rev-vdW-DF2//r²SCAN+rVV10 run on H-terminated Ge(111) (one H per surface Ge atom), etch step (*Ge)GeF3 + HF(g) + NH3(g) → *GeH + GeF4(g) + NH3(g) (HF breaking the last Ge-Ge back bond, with NH3 as the proton's relay; once the site has reacted with 2 HF), A_cell = 1.25 nm² (remark: r2SCAN+rVV10 missed its lab check on barriers; a higher saddle may lie on the way; a lower path may exist; the saddle covers only a later part of the step) finished: activation energy from the adsorbed state = 1.43 eV, transition state energy E_TS referenced to the free reactants = 0.35 eV